Relaxed structures from a DFT study of Ga on Si's site near the interface of Si3N4 on the polar faces of GaN

They can include metastable forms and reference structures, such as a clean host or a free molecule. Learned potentials proposed many of the starting structures, and made any amorphous part.

A periodic cell (Ga76H21N146Si49, charge +1), relaxed in r2SCAN:
292
Lattice="11.4786 0 0 -0.4415 11.4701 0 -0.2932 -0.2245 23.9293" pbc="T T T"
H 7.309 10.243 0.038
N 10.218 1.166 0.504
N 0.076 6.549 0.541
N 9.224 4.331 0.707
N 7.06 1.903 0.795
N 3.929 2.619 0.809
N 6.156 4.906 0.756
N 3.104 5.712 0.849
N 10.585 9.575 0.798
N 4.372 11.059 0.798
N 1.738 0.372 0.86
N 0.821 3.486 0.851
N 8.342 7.292 0.941
N 5.307 8.024 0.912
N 2.209 8.8 0.854
N 7.465 10.346 1.028
Ga 8.793 2.441 1.295
Ga 0.456 1.614 1.404
Ga 5.755 3.1 1.427
Ga 2.649 4.014 1.446
Ga 11.004 4.807 1.426
Ga 4.788 6.209 1.423
Ga 1.828 6.97 1.36
Ga 10.175 7.777 1.353
Ga 0.885 10.121 1.408
Ga 9.28 10.906 1.352
Ga 6.594 0.224 1.483
Ga 3.416 0.845 1.49
Ga 7.881 5.503 1.459
Ga 3.955 9.287 1.506
Ga 7.043 8.559 1.579
N 8.83 2.47 3.293
N 11.002 4.794 3.342
N 1.725 7.052 3.346
N 10.139 7.811 3.314
N 9.253 10.902 3.321
N 6.57 0.167 3.422
N 3.506 0.915 3.423
N 0.391 1.703 3.363
N 5.691 3.223 3.374
N 2.61 3.962 3.393
N 7.903 5.513 3.379
N 4.844 6.284 3.386
N 3.942 9.337 3.42
N 0.844 10.091 3.377
N 7.033 8.581 3.478
Ga 1.712 0.414 4.013
Ga 10.123 1.203 4.015
Ga 7.047 1.967 3.986
Ga 3.935 2.705 4.038
Ga 0.839 3.479 4.004
Ga 9.243 4.24 3.992
Ga 6.132 5 4.025
Ga 3.052 5.772 3.982
Ga -0.02 6.569 4.018
Ga 8.384 7.302 4.02
Ga 2.151 8.827 4.024
Ga 10.562 9.61 3.993
Ga 7.49 10.394 4.027
Ga 5.258 8.053 4.064
Ga 4.378 11.126 4.072
N 7.026 1.982 5.946
N 9.232 4.269 5.94
N 3.034 5.799 5.945
N 10.546 9.638 5.949
N 1.703 0.448 5.976
N 10.109 1.217 5.973
N 3.918 2.738 5.983
N 0.823 3.504 5.958
N 6.131 5.027 5.964
N -0.052 6.576 5.963
N 8.362 7.337 5.959
N 5.241 8.09 5.995
N 2.143 8.869 5.971
N 7.473 10.408 5.972
N 4.36 11.154 6.01
Ga 6.577 0.204 6.608
Ga 3.459 0.962 6.626
Ga 0.394 1.728 6.635
Ga 8.781 2.492 6.599
Ga 5.689 3.242 6.595
Ga 2.588 4.021 6.598
Ga 10.993 4.788 6.598
Ga 7.901 5.551 6.566
Ga 4.796 6.297 6.598
Ga 1.721 7.083 6.594
Ga 10.117 7.871 6.612
Ga 7.021 8.617 6.578
Ga 3.904 9.365 6.613
Ga 0.823 10.143 6.633
Ga 9.235 10.905 6.624
N 5.668 3.26 8.543
N 7.883 5.591 8.5
N 4.785 6.314 8.544
N 1.706 7.116 8.535
N 7.001 8.646 8.519
N 6.551 0.215 8.566
N 3.442 0.99 8.58
N 0.388 1.745 8.608
N 8.761 2.521 8.551
N 2.568 4.042 8.553
N 10.988 4.817 8.551
N 10.108 7.925 8.562
N 3.883 9.377 8.55
N 0.815 10.169 8.607
N 9.221 10.928 8.582
Ga 9.2 4.33 9.139
Ga 6.132 5.045 9.142
Ga 8.334 7.377 9.132
Ga 5.235 8.116 9.129
Ga 10.083 1.249 9.207
Ga 6.992 2.003 9.19
Ga 3.893 2.781 9.196
Ga 0.82 3.539 9.238
Ga 3.001 5.83 9.178
Ga -0.059 6.628 9.159
Ga 2.128 8.88 9.234
Ga 7.448 10.416 9.183
Ga 4.317 11.162 9.159
Ga 1.704 0.464 9.29
Ga 10.545 9.698 9.3
N 8.33 7.425 11.05
N 10.045 1.286 11.148
N 9.173 4.397 11.064
N 6.132 5.043 11.087
N 2.976 5.856 11.116
N -0.079 6.688 11.085
N 5.234 8.118 11.064
N 7.426 10.434 11.146
N 4.263 11.138 11.094
N 6.973 2.008 11.161
N 3.875 2.817 11.151
N 0.789 3.57 11.23
N 2.123 8.875 11.198
N 1.711 0.471 11.291
N 10.543 9.785 11.342
Ga 4.776 6.319 11.629
Ga 6.472 0.187 11.686
Ga 8.756 2.618 11.701
Ga 5.65 3.289 11.746
Ga 10.933 4.919 11.667
Ga 7.845 5.683 11.736
Ga 6.987 8.64 11.71
Ga 3.908 9.335 11.746
Ga 3.495 1.022 11.802
Ga 1.659 7.094 11.843
Ga 10.063 7.946 11.769
Ga 0.331 1.757 11.86
Ga 2.559 4.106 11.867
Ga 9.109 11.042 11.874
Ga 0.911 10.144 12.04
H 3.906 1.265 13.395
H 0.189 1.572 13.396
N 6.059 -0.006 13.504
N 4.96 6.21 13.506
N 8.918 3.022 13.551
N 10.74 5.281 13.6
N 6.946 8.377 13.61
N 2.835 4.404 13.737
N 8.027 5.858 13.669
N 9.942 7.899 13.682
N 4 8.76 13.741
N 5.494 3.256 13.824
N 1.368 7.177 13.78
N 8.965 0.039 13.946
H -0.08 4.604 14.017
N 1.515 9.841 14.031
H 6.453 3.519 14.082
Si 9.1 4.646 14.093
H 4.206 9.699 14.115
Si 8.341 7.506 14.21
Si 5.431 7.696 14.157
Si 4.438 4.8 14.252
Si -0.267 6.909 14.296
Si 5.485 1.396 14.401
H 0.382 2.71 14.419
Si 2.367 8.372 14.533
H 9.255 11.011 14.5
Si 6.887 11.227 14.618
Si 8.764 1.766 14.684
N 0.476 3.447 15.127
N 7.153 1.453 15.183
Si 2.076 4.021 15.215
Si 0.789 10.578 15.323
N 1.401 0.805 15.506
N 4.507 0.596 15.716
N 10.562 10.648 15.75
N 3.251 2.846 15.761
N 9.157 4.384 15.759
N 5.617 7.707 15.834
N 10.01 1.866 15.908
N 4.522 5.041 15.958
N -0.447 6.863 16.049
N 8.395 7.972 15.962
N 6.474 10.286 15.985
Si 2.913 1.27 16.155
Si 10.546 3.479 16.159
Si -0.209 0.821 16.301
N 2.847 8.037 16.251
H 9.019 5.175 16.372
N 1.857 5.316 16.404
Si 6.894 8.657 16.467
H 6.572 2.496 16.659
Si 5.037 11.059 16.747
Si 4.484 3.537 16.752
Si 9.767 7.668 16.966
N 1.156 9.968 16.962
Si 4.584 8.014 17.14
Si 3.359 5.52 17.181
Si 0.411 5.78 17.17
N 5.915 2.914 17.34
N 4.058 9.74 17.428
Si -0.478 10.234 17.382
N 11.045 4.178 17.612
Si 2.417 9.122 17.628
N 2.61 1.333 17.833
H 6.902 5.921 17.758
N -0.19 0.372 18.037
N 6.262 0.449 18.042
N 3.528 4.027 18.124
N 9.456 6.452 18.117
N 6.252 8.513 18.108
N 10.195 8.976 18.083
H 2.052 0.592 18.234
N 4.041 6.709 18.189
N 0.616 6.757 18.604
Si 5.934 1.936 18.735
Si 7.991 5.944 18.742
Si 2.821 2.674 18.844
Si 10.108 3.828 19.072
Ga 6.012 10.466 19.111
N 9.686 2.173 19.275
N 8.465 4.441 19.376
Si 10.616 6.455 19.43
N 2.161 8.769 19.433
Si 10.438 0.656 19.533
N 4.268 2.027 19.731
H 8.75 2.17 19.676
Si 6.503 8.028 19.774
Si 10.19 9.271 19.843
Si 4.277 6.147 19.863
Si 1.628 7.179 19.976
N 9.263 10.673 19.994
N 1.618 2.926 20.055
N -0.42 4.889 20.065
N 4.406 10.603 20.097
N 6.606 2.558 20.204
N 5.45 4.826 20.167
N 7.524 6.745 20.221
N 2.588 5.756 20.282
N 7.083 9.556 20.276
N 9.946 7.692 20.4
N 2.321 0.208 20.49
Si 7.187 4.179 20.455
N 4.925 7.702 20.497
Si 4.012 0.498 20.622
Si 1.241 4.554 20.639
Si 5.043 3.242 20.72
Si 1.79 9.944 20.728
N 0.095 9.746 20.864
Si 1.308 1.474 21.1
N 11.143 0.902 21.237
Si 4.466 9.223 21.17
H -0.264 10.574 21.344
Si 8.73 7.236 21.503
N 0.758 7.224 21.585
H 0.285 8.133 21.618
Si 7.374 9.948 21.9
N 2.999 9.593 22.052
N 7.393 4.273 22.197
N 8.428 0.147 22.274
N 4.25 0.822 22.32
N 4.579 3.472 22.34
N 0.844 4.698 22.336
N 9.602 5.888 22.357
N 8.214 8.553 22.427
N 5.566 9.905 22.412
H 5.43 6.001 22.549
Si 9.881 1.151 22.582
N 1.791 2.174 22.589
N 10.166 2.929 22.562
Si -0.107 6.109 22.659
H 7.695 0.615 22.826
Si 9.015 4.295 22.869
Si 5.801 4.634 22.947
Si 3.525 2.246 23.025
Si 4.112 10.741 23.004
Si 0.455 3.229 23.063
H 10.237 9.343 23.706
H 5.067 7.86 23.824
H 2.001 8.621 23.762
H 7.994 7.276 23.863

A periodic cell (Ga76H21N146Si49, net moment 1 μB), relaxed in r2SCAN:
292
Lattice="11.4786 0 0 -0.4415 11.4701 0 -0.2932 -0.2245 23.9293" pbc="T T T"
H 7.22 10.325 0.035
N 10.179 1.228 0.471
N 0.048 6.619 0.544
N 9.194 4.397 0.697
N 1.699 0.43 0.85
N 7.01 1.963 0.802
N 3.866 2.707 0.846
N 0.778 3.56 0.846
N 6.129 4.974 0.761
N 2.179 8.856 0.831
N 10.55 9.631 0.786
N 4.315 11.102 0.79
N 3.068 5.773 0.865
N 8.312 7.35 0.925
N 5.274 8.079 0.896
N 7.428 10.406 1.021
Ga 8.755 2.494 1.262
Ga 10.144 7.834 1.342
Ga 9.243 10.966 1.323
Ga 0.417 1.675 1.376
Ga 5.711 3.167 1.42
Ga 10.964 4.87 1.423
Ga 4.759 6.264 1.417
Ga 1.794 7.027 1.365
Ga 0.85 10.179 1.386
Ga 6.544 0.275 1.464
Ga 3.382 0.898 1.468
Ga 2.598 4.082 1.466
Ga 7.851 5.557 1.453
Ga 3.927 9.342 1.49
Ga 7.011 8.615 1.557
N 0.363 1.739 3.347
N 8.803 2.502 3.277
N 10.974 4.83 3.342
N 10.112 7.844 3.308
N 9.227 10.936 3.303
N 6.539 0.198 3.412
N 3.479 0.948 3.413
N 5.662 3.259 3.375
N 2.578 4 3.408
N 7.879 5.548 3.375
N 4.82 6.317 3.385
N 1.699 7.089 3.35
N 3.915 9.366 3.41
N 0.82 10.122 3.362
N 7.008 8.612 3.463
Ga 1.686 0.447 3.993
Ga 10.097 1.234 3.997
Ga 7.02 1.997 3.969
Ga 3.907 2.734 4.032
Ga 0.809 3.509 4
Ga 9.215 4.267 3.981
Ga 6.108 5.031 4.021
Ga 3.029 5.806 3.982
Ga -0.047 6.601 4.014
Ga 8.357 7.333 4.012
Ga 2.127 8.861 4.019
Ga 10.536 9.643 3.975
Ga 7.462 10.426 4.008
Ga 5.234 8.085 4.055
Ga 4.349 11.157 4.06
N 7.008 1.988 5.936
N 9.214 4.275 5.932
N 3.021 5.806 5.946
N 10.529 9.648 5.935
N 1.687 0.457 5.964
N 10.093 1.224 5.96
N 3.902 2.744 5.98
N 0.809 3.51 5.955
N 6.115 5.033 5.961
N -0.067 6.583 5.96
N 8.343 7.344 5.953
N 5.226 8.098 5.989
N 2.129 8.877 5.967
N 7.455 10.415 5.96
N 4.343 11.16 6.002
Ga 6.56 0.209 6.599
Ga 3.445 0.966 6.622
Ga 0.379 1.732 6.626
Ga 8.764 2.494 6.588
Ga 5.673 3.245 6.592
Ga 2.575 4.024 6.598
Ga 10.978 4.79 6.589
Ga 7.885 5.554 6.561
Ga 4.783 6.301 6.595
Ga 1.71 7.087 6.589
Ga 10.102 7.878 6.599
Ga 7.004 8.625 6.573
Ga 3.893 9.372 6.61
Ga 0.807 10.151 6.62
Ga 9.216 10.911 6.61
N 8.753 2.499 8.541
N 5.662 3.238 8.542
N 10.985 4.793 8.54
N 7.876 5.568 8.496
N 4.783 6.292 8.541
N 1.709 7.093 8.529
N 10.103 7.908 8.548
N 6.993 8.63 8.516
N 3.884 9.36 8.548
N 6.543 0.196 8.56
N 3.44 0.969 8.577
N 0.383 1.729 8.598
N 2.57 4.02 8.554
N 0.81 10.152 8.591
N 9.21 10.912 8.57
Ga 9.198 4.303 9.129
Ga 6.125 5.02 9.148
Ga -0.062 6.603 9.135
Ga 8.329 7.357 9.118
Ga 5.229 8.088 9.131
Ga 10.079 1.229 9.198
Ga 6.987 1.98 9.189
Ga 3.891 2.754 9.211
Ga 0.824 3.517 9.237
Ga 3.004 5.804 9.186
Ga 2.126 8.862 9.219
Ga 7.439 10.399 9.185
Ga 4.313 11.144 9.174
Ga 1.701 0.445 9.284
Ga 10.54 9.682 9.284
N 8.334 7.381 11.032
N 10.051 1.245 11.139
N 9.184 4.343 11.052
N 6.133 4.988 11.096
N 2.99 5.807 11.128
N -0.073 6.637 11.053
N 5.236 8.056 11.066
N 4.269 11.098 11.11
N 6.981 1.961 11.158
N 3.885 2.763 11.164
N 0.811 3.53 11.232
N 2.131 8.836 11.175
N 7.422 10.398 11.152
N 1.709 0.432 11.27
N 10.544 9.746 11.316
Ga 6.47 0.153 11.716
Ga 8.76 2.568 11.7
Ga 10.945 4.872 11.652
Ga 7.858 5.629 11.715
Ga 4.784 6.258 11.673
Ga 10.08 7.9 11.731
Ga 6.99 8.592 11.696
Ga 3.917 9.286 11.741
Ga 5.657 3.224 11.767
Ga 1.661 7.052 11.809
Ga 3.484 0.971 11.853
Ga 0.34 1.715 11.851
Ga 2.585 4.058 11.904
Ga 9.116 11.001 11.87
Ga 0.916 10.106 12.012
H 3.788 1.136 13.434
H 0.191 1.526 13.387
N 6.095 -0.021 13.549
N 8.914 2.955 13.554
N 10.769 5.203 13.582
N 8.06 5.787 13.633
N 4.994 6.114 13.561
N 9.981 7.826 13.627
N 6.968 8.301 13.588
N 1.38 7.12 13.729
N 4.03 8.685 13.727
N 2.916 4.291 13.774
N 9.002 -0.012 13.945
N 5.556 3.144 13.855
H -0.042 4.536 14.002
N 1.538 9.806 13.963
H 6.525 3.399 14.084
Si 9.125 4.579 14.083
H 4.231 9.623 14.11
Si 8.384 7.432 14.153
Si 5.472 7.619 14.165
Si 4.52 4.673 14.319
Si -0.238 6.837 14.263
H 0.417 2.662 14.435
Si 5.57 1.325 14.549
Si 2.359 8.325 14.475
H 9.307 10.969 14.493
Si 6.939 11.16 14.641
Si 8.808 1.711 14.71
N 0.524 3.396 15.14
Si 2.145 3.915 15.245
N 7.226 1.366 15.285
Si 0.863 10.584 15.258
N 1.491 0.798 15.486
N 9.186 4.334 15.75
N 10.64 10.646 15.693
N 3.34 2.75 15.818
N 4.601 0.461 15.855
N 10.071 1.831 15.902
N 5.656 7.648 15.865
N 8.454 7.867 15.858
N 4.657 4.877 16.039
N -0.405 6.79 16.014
N 6.565 10.185 15.987
Si 2.991 1.185 16.235
Si 10.587 3.452 16.169
N 2.774 8.007 16.161
Si -0.123 0.81 16.276
H 9.028 5.122 16.365
N 1.923 5.245 16.39
Si 6.999 8.548 16.463
Si 4.532 3.385 16.906
Si 9.795 7.597 16.908
Si 4.357 7.908 16.888
N 1.26 10.012 16.896
Si 5.146 10.843 16.872
H 6.491 2.185 17.027
Si 0.479 5.745 17.15
Si 3.414 5.403 17.191
Si -0.387 10.21 17.316
N 4.188 9.557 17.499
N 5.743 2.502 17.648
N 11.071 4.174 17.614
Si 2.469 9.128 17.595
H 6.844 5.938 17.842
N 2.607 1.322 17.895
N -0.127 0.347 18.004
N 10.29 8.925 17.965
N 9.428 6.424 18.092
N 4.051 6.69 18.098
N 7.011 8.591 18.141
N 6.545 0.168 18.185
N 3.507 3.995 18.171
H 2.037 0.593 18.298
N 0.622 6.747 18.578
Si 7.959 5.985 18.797
Ga 7.425 10.394 18.824
Si 2.747 2.689 18.901
Si 5.762 1.481 19.124
Si 10.083 3.864 19.059
N 9.681 2.187 19.189
N 2.121 8.828 19.343
N 8.413 4.436 19.383
Si 10.597 6.488 19.382
Si 10.436 0.67 19.47
H 8.726 2.168 19.542
N 9.114 10.676 19.638
Si 6.52 8.083 19.724
Si 10.164 9.29 19.696
Si 4.284 6.271 19.825
N 4.077 2.162 19.917
Si 1.619 7.248 19.944
N 1.482 3.001 20.034
N 4.602 11.27 19.969
N 11.003 4.945 20.063
N 5.439 4.9 20.169
N 2.584 5.84 20.268
N 7.525 6.818 20.27
N 9.938 7.746 20.335
N 4.902 7.872 20.301
N 6.485 2.515 20.365
N 6.661 9.656 20.388
N 2.206 0.311 20.5
Si 7.142 4.108 20.459
Si 1.195 4.636 20.622
Si 1.771 10.042 20.597
N 0.045 9.854 20.663
Si 3.853 0.649 20.781
Si 4.953 3.356 20.753
Si 4.869 9.664 20.854
Si 1.2 1.569 21.096
N 11.072 0.92 21.197
H -0.322 10.665 21.179
Si 8.729 7.34 21.482
H 0.218 8.214 21.55
N 0.744 7.339 21.576
N 3.191 9.876 21.694
Si 7.322 10.042 21.931
N 8.418 0.249 22.175
N 7.367 4.324 22.201
N 0.815 4.801 22.329
N 4.135 0.941 22.448
N 4.502 3.619 22.383
N 9.584 5.987 22.361
N 8.268 8.699 22.372
Si 9.85 1.233 22.53
N 10.139 3.015 22.537
N 5.582 10.118 22.47
H 7.626 0.766 22.578
N 1.716 2.272 22.58
H 5.455 6.111 22.563
Si -0.131 6.207 22.649
Si 8.987 4.38 22.852
Si 5.779 4.723 22.943
Si 4.106 10.826 22.974
Si 3.452 2.382 23.062
Si 0.405 3.332 23.054
H 1.941 8.629 23.738
H 10.171 9.385 23.695
H 7.969 7.306 23.844
H 5.022 7.913 23.806

A periodic cell (Ga76H21N146Si49, charge +1), relaxed in r2SCAN:
292
Lattice="11.4786 0 0 -0.4415 11.4701 0 -0.2932 -0.2245 23.9293" pbc="T T T"
H 7.212 10.309 0.047
N 10.194 1.21 0.472
N 0.065 6.599 0.54
N 9.209 4.38 0.701
N 1.709 0.413 0.84
N 7.026 1.946 0.79
N 3.889 2.673 0.818
N 0.798 3.537 0.836
N 6.136 4.959 0.773
N 2.19 8.841 0.832
N 10.561 9.615 0.791
N 4.321 11.1 0.773
N 3.084 5.756 0.855
N 8.323 7.333 0.931
N 5.285 8.067 0.903
N 7.436 10.392 1.028
Ga 8.767 2.478 1.272
Ga 10.156 7.817 1.347
Ga 9.255 10.949 1.331
Ga 0.431 1.657 1.381
Ga 5.725 3.145 1.423
Ga 10.985 4.85 1.423
Ga 4.766 6.254 1.431
Ga 1.81 7.01 1.369
Ga 0.859 10.165 1.394
Ga 6.555 0.266 1.474
Ga 3.386 0.883 1.473
Ga 2.621 4.061 1.453
Ga 7.865 5.542 1.462
Ga 3.938 9.335 1.488
Ga 7.023 8.598 1.569
N 0.372 1.728 3.348
N 8.81 2.492 3.28
N 10.986 4.818 3.34
N 1.709 7.078 3.35
N 10.121 7.834 3.31
N 9.234 10.927 3.307
N 6.545 0.192 3.415
N 3.485 0.939 3.413
N 5.67 3.248 3.373
N 2.59 3.987 3.397
N 7.887 5.537 3.38
N 4.827 6.309 3.392
N 3.923 9.361 3.407
N 0.828 10.114 3.365
N 7.016 8.604 3.47
Ga 1.693 0.438 4.001
Ga 10.105 1.226 4.002
Ga 7.028 1.989 3.978
Ga 3.916 2.725 4.036
Ga 0.821 3.498 4
Ga 9.226 4.258 3.986
Ga 6.115 5.021 4.025
Ga 3.036 5.794 3.985
Ga -0.038 6.591 4.015
Ga 8.365 7.324 4.017
Ga 2.135 8.853 4.021
Ga 10.543 9.634 3.98
Ga 7.469 10.418 4.014
Ga 5.24 8.079 4.06
Ga 4.355 11.15 4.065
N 7.012 1.986 5.942
N 9.219 4.271 5.936
N 3.024 5.802 5.947
N 10.533 9.646 5.939
N 1.692 0.455 5.97
N 10.097 1.222 5.965
N 3.907 2.74 5.984
N 0.814 3.507 5.955
N 6.119 5.029 5.964
N -0.064 6.58 5.96
N 8.347 7.342 5.957
N 5.229 8.097 5.992
N 2.134 8.875 5.969
N 7.458 10.414 5.964
N 4.346 11.159 6.006
Ga 6.563 0.207 6.605
Ga 3.449 0.964 6.628
Ga 0.382 1.73 6.63
Ga 8.767 2.492 6.596
Ga 5.678 3.242 6.598
Ga 2.579 4.021 6.599
Ga 10.982 4.787 6.59
Ga 7.889 5.553 6.562
Ga 4.786 6.3 6.595
Ga 1.712 7.085 6.588
Ga 10.105 7.876 6.6
Ga 7.008 8.624 6.575
Ga 3.896 9.371 6.614
Ga 0.811 10.149 6.623
Ga 9.22 10.91 6.615
N 10.983 4.796 8.542
N 7.876 5.574 8.498
N 4.783 6.298 8.542
N 1.706 7.097 8.529
N 6.993 8.636 8.518
N 6.543 0.199 8.566
N 3.442 0.972 8.588
N 0.382 1.731 8.607
N 8.751 2.501 8.55
N 5.664 3.241 8.55
N 2.569 4.023 8.557
N 10.101 7.912 8.55
N 3.884 9.368 8.555
N 0.81 10.159 8.598
N 9.209 10.916 8.576
Ga 9.195 4.309 9.13
Ga 6.125 5.027 9.146
Ga -0.065 6.608 9.133
Ga 8.327 7.363 9.12
Ga 5.23 8.095 9.129
Ga 10.078 1.233 9.204
Ga 6.986 1.979 9.201
Ga 3.891 2.761 9.209
Ga 0.821 3.522 9.237
Ga 3.003 5.81 9.179
Ga 2.124 8.866 9.217
Ga 7.439 10.404 9.187
Ga 4.319 11.148 9.18
Ga 1.701 0.45 9.288
Ga 10.538 9.685 9.283
N 8.326 7.396 11.038
N 9.173 4.355 11.055
N 6.129 5.004 11.094
N 2.986 5.819 11.121
N -0.084 6.648 11.053
N 5.234 8.075 11.065
N 4.275 11.107 11.129
N 10.046 1.253 11.15
N 6.973 1.959 11.177
N 3.881 2.776 11.173
N 0.802 3.54 11.233
N 2.124 8.846 11.175
N 7.421 10.407 11.157
N 1.715 0.445 11.294
N 10.541 9.757 11.322
Ga 10.934 4.883 11.648
Ga 8.753 2.58 11.702
Ga 7.85 5.646 11.718
Ga 4.78 6.279 11.657
Ga 10.071 7.912 11.734
Ga 6.985 8.608 11.703
Ga 3.907 9.291 11.74
Ga 6.477 0.147 11.754
Ga 3.497 0.986 11.818
Ga 5.66 3.244 11.766
Ga 1.653 7.06 11.798
Ga 0.333 1.73 11.858
Ga 2.572 4.075 11.892
Ga 9.11 11.006 11.867
Ga 0.909 10.111 12.014
H 0.176 1.539 13.393
H 3.946 1.2 13.468
N 4.983 6.158 13.547
N 6.072 -0.076 13.59
N 8.896 2.981 13.554
N 10.749 5.221 13.578
N 8.041 5.822 13.643
N 9.966 7.851 13.636
N 6.955 8.352 13.607
N 1.363 7.127 13.716
N 4.007 8.705 13.728
N 5.539 3.186 13.833
N 2.9 4.317 13.762
N 8.946 0.008 13.998
H -0.062 4.555 13.996
N 1.522 9.816 13.966
H 6.506 3.418 14.084
Si 9.103 4.607 14.08
H 4.202 9.648 14.099
Si 8.366 7.469 14.165
Si 5.458 7.659 14.159
Si 4.508 4.712 14.277
Si -0.254 6.852 14.253
H 0.396 2.679 14.414
Si 5.458 1.311 14.483
Si 2.338 8.327 14.464
H 9.267 10.996 14.525
Si 8.765 1.738 14.704
Si 6.89 11.205 14.728
N 0.513 3.401 15.132
Si 2.134 3.923 15.229
N 7.162 1.424 15.269
Si 0.836 10.589 15.256
N 1.462 0.807 15.482
N 9.171 4.357 15.747
N 10.613 10.659 15.693
N 3.347 2.748 15.782
N 4.555 0.458 15.884
N 10.034 1.849 15.902
N 5.64 7.719 15.862
N 8.431 7.927 15.875
N 4.643 4.913 15.996
N -0.41 6.803 16.006
Si 2.958 1.195 16.223
Si 10.568 3.464 16.153
N 2.735 7.975 16.151
N 6.538 10.314 16.187
Si -0.157 0.825 16.263
H 9.035 5.15 16.36
N 1.917 5.215 16.416
Si 6.973 8.602 16.502
H 6.595 2.191 16.76
Si 4.576 3.405 16.806
Si 9.795 7.627 16.895
Si 4.32 7.896 16.878
N 1.231 10.01 16.893
Si 4.992 10.846 16.965
Si 0.466 5.744 17.143
Si 3.42 5.386 17.184
Si -0.412 10.231 17.314
N 5.915 2.589 17.449
N 4.113 9.511 17.514
N 11.057 4.172 17.603
Si 2.407 9.079 17.583
H 6.855 5.958 17.816
N 2.599 1.319 17.882
N -0.141 0.369 17.999
N 10.274 8.944 17.967
N 3.603 3.957 18.14
N 9.443 6.446 18.071
N 4.048 6.674 18.092
N 6.972 8.592 18.181
H 1.97 0.627 18.262
N 0.619 6.747 18.565
N 5.931 0.069 18.721
Si 7.986 5.992 18.755
Si 2.811 2.669 18.876
Ga 7.346 10.393 18.893
Si 5.852 1.851 18.975
Si 10.085 3.862 19.049
N 9.661 2.192 19.209
N 2.1 8.798 19.337
N 8.436 4.465 19.371
Si 10.602 6.481 19.375
Si 10.43 0.679 19.469
N 9.082 10.693 19.634
H 8.774 2.205 19.711
Si 6.528 8.024 19.748
Si 10.144 9.293 19.69
N 4.223 2.093 19.823
Si 4.264 6.246 19.816
N 4.592 10.987 19.806
Si 1.606 7.23 19.94
N 1.582 2.994 20.035
N 11.028 4.93 20.049
N 5.423 4.908 20.17
N 2.578 5.819 20.248
N 6.563 2.628 20.318
N 7.534 6.751 20.276
N 9.933 7.742 20.328
N 4.909 7.804 20.331
N 2.266 0.304 20.447
N 6.68 9.579 20.441
Si 7.158 4.267 20.476
Si 1.219 4.619 20.614
N 0.04 9.864 20.64
Si 1.768 10.036 20.555
Si 3.951 0.535 20.695
Si 4.992 3.351 20.764
Si 4.878 9.524 20.893
Si 1.249 1.547 21.073
N 11.105 0.918 21.178
H -0.318 10.673 21.166
Si 8.755 7.306 21.495
H 0.219 8.194 21.55
N 0.749 7.322 21.569
N 3.223 9.909 21.636
Si 7.342 9.997 21.97
N 8.437 0.21 22.191
N 7.373 4.364 22.219
N 0.837 4.772 22.318
N 4.22 0.927 22.358
N 4.521 3.593 22.373
N 9.611 5.958 22.353
N 8.286 8.652 22.394
Si 9.873 1.21 22.542
N 10.15 2.993 22.534
N 5.586 10.063 22.483
N 1.747 2.235 22.567
H 5.423 6.095 22.572
H 7.666 0.714 22.652
Si -0.108 6.18 22.654
Si 9.003 4.363 22.865
Si 3.482 2.335 23.034
Si 0.429 3.302 23.046
Si 5.779 4.721 22.967
Si 4.132 10.823 22.965
H 1.94 8.612 23.74
H 10.186 9.37 23.7
H 5.038 7.895 23.814
H 7.979 7.294 23.851
